{"formula": "B4N3As", "sg": "Pmm2, no. 25", "case": "biaxial ε∥ = +0.5%, (100) plane", "xc": "MACE-MPA-0 (machine-learned potential)", "energy relative to the unstrained structure [meV per atom]": 0.751, "mean biaxial stress (tension positive) [GPa]": 3.097}
{"formula": "In2GaAlP4", "sg": "Cm", "case": "-3% biaxial strain in the (001) plane, other dimensions held", "xc": "GFN1-xTB (tight binding)", "energy relative to the unstrained structure [meV per atom]": 23.66, "mean biaxial stress (tension positive) [GPa]": -5.678}
{"formula": "Zn2STe", "sg": "P3m1, no. 156", "case": "-2.25% (11-20) biaxial strain, out-of-plane dimension fixed", "xc": "PET-OMat-S (machine-learned potential)", "energy relative to the unstrained structure [meV per atom]": 9.704, "mean biaxial stress (tension positive) [GPa]": -2.942}
{"formula": "InAs (indium arsenide)", "case": "biaxial ε∥ = +0.75%, (110) plane", "xc": "DFT-PBE", "energy relative to the unstrained structure [meV per atom]": 0.734, "mean biaxial stress (tension positive) [GPa]": 0.706}